DFT results

Q: What does DFT-r2SCAN give for a neutral W vacancy in wolframite-type MgWO4 (P2/c)?
A: The total magnetic moment difference (cell with one vacancy minus perfect cell) is 0.00 Bohr magnetons.

Task: estimate the DFT-HSE06 result for La12IrNb3O28 (Pm).
Answer: theoretical E_gap with SO coupling 1.42 eV, crystallographic density Dx 6.52 g/cm3 and E_compound − E_competing phases 7 meV/atom